DFT results

[PBEsol] α-cristobalite SiO2(101) surface with 4.9 single silanol groups per nm², band of the Si-O stretch of O bonded to Hf and Si (mixed with the Hf-O stretch of O bonded to Hf and Si; one mode per cell) at the reacting site after the step O-Hf(C5H5)2Cl* + H2O → O-Hf(C5H5)2(OH)* + HCl (earlier: HfCp2Cl2 binds at O-H and loses Cl as HCl), 1.6 nm² cell (remark: another conformer than in r2SCAN+rVV10; the product may have lower forms): mean length of the bonds involved in the stretch = 1.600 Å
[r2SCAN+rVV10] otherwise H-covered Si(001)-2×1, with its top layer of Ge, band of the antisymmetric Si-H stretch of SiH2 bonded to two Ge (one mode per cell) at the reacting site before the step SiH2* → Si* + H2(g) (bridging the two atoms of one dimer (Ge and Ge)), 2.4 nm² cell: mean length of the bonds involved in the stretch = 1.483 Å, bond-projected interatomic force constant in Cartesian coordinates = 17.1 eV/Å²
[rev-vdW-DF2] amorphous InGaZnO4 with 6.9 OH per nm², band of the Si-O stretch of O bonded to Ga and Si (mixed with the Ga-O stretch of O bonded to Ga and Si; one mode per cell) at the reacting site after the step O-H* + SiMe3(NMe2) → O-SiMe3* + HNMe2, 1.2 nm² cell (remark: one small patch, and a learned potential made the glass; the product may have lower forms): mean length of the bonds involved in the stretch = 1.652 Å
[rev-vdW-DF2] (0001) surface of β-Si3N4 bearing 6.0 NH2 and 6.0 NH per square nanometer, band of the O-C stretch of CH3 bonded to O (2 modes per cell) at the reacting site after the step N-H* + Si(nPr)(OMe)3 → N-Si(nPr)(OMe)2* + MeOH, 1.5 nm² cell (remark: the product may have lower forms): mean length of the bonds involved in the stretch = 1.428 Å
[rev-vdW-DF2] Rh(111) with no preadsorbed species, band of the C-H stretch of CH bonded to two C and Co (5 modes per cell) at the reacting site after the step CoCp(CO)2 → Co(C5H5)(CO)* + CO*, 1.0 nm² cell (remark: the product may have lower forms): mean length of the bonds involved in the stretch = 1.089 Å